With r2SCAN on r2SCAN+rVV10 geometries, we obtain for the adsorbed product of the step O-HfCl3* + glycol → O-HfCl2(OCH2CH2OH)* + HCl (earlier: HfCl4 binds at O-H and loses Cl as HCl) on SiO<sub>2</sub>(101) (α-cristobalite, single SiOH: 4.9 nm⁻²) (coverage 0.61 per nm²) (remark: the product may have lower forms) a ΔE<sub>vac</sub> (adsorbate-covered minus adsorbate-free surface) of -0.45 eV.